DFT results

## indium aluminum phosphide (InAlP2), thin film exposing the (11-20) face, thickness ≈ 8 Å, indexed as {110} in the underlying cubic cell
HSE03 results
theoretical direct gap E_g,dir: 2.317 eV

## Ge5SSeTe3(010) surface [Cm, No. 8], 8.2 Å thin film
DFT-LDA results
theoretical direct gap E_g,dir: 0.933 eV

## Ru2FeSn [Fm-3m], (110) surface, 6.5 Å film
r2SCAN meta-GGA results
DOS near E_F (about ±0.2 eV): 0.824 states/eV per atom
spin polarisation in the vicinity of the Fermi level: 7.17 %
maximum atom-resolved spin moment: 3.289 μB

## AgAuIn2N2I2 [C2, No. 5]
GGA-PBE results
AgInNI–AuInNI mixing energy (I212121 endmembers as reference): -7.211 meV/atom

## BiS2 [C2/m], (001) surface, 4.4 Å film
r2SCAN meta-GGA results
conduction band minimum below the vacuum level: 3.93 eV

## LaOs2Si2 [I4/mmm], (100) surface, 8.4 Å film
WC results
work function φ: 4.02 eV

## SrTi2B2O7 [R32, No. 155]
SevenNet-0 (machine-learned potential) results
formation energy: -2.69 eV/atom

## indium gallium aluminum arsenide (InGaAl5As7) [P1, No. 1], neutral arsenic vacancy (VAs) (site 3 of 7), 28-atom cell, chemical potentials of the pure elements
GGA-PBEsol results
remark: doubtful: it includes the strain energy of another functional's geometry
formation energy E_f: 2.85 eV

## orthorhombic barium cerate(001) surface [Pnma, No. 62], 9.3 Å thin film
GGA-PBEsol results
theoretical band gap: 1.97 eV
expt.: bulk BaCeO3 (perovskite, Pnma): band gap 3.2 eV

## thallium indium bismuth fluoride (TlInBi2F8) [Cm, No. 8]
GGA-PBE results
electron band mass: 0.86 m0

## Mn-Ni compound MnNi2 [I4/mmm, No. 139], (110) surface plane, 9.3 Å thin film
GGA-PBE results
net magnetization: 1.61 μB per atom

## Ag-Cu-In compound AgCuIn4 [I422, No. 97]
PBE+D4 results
DOS near E_F (about ±0.4 eV): 0.376 states/eV per atom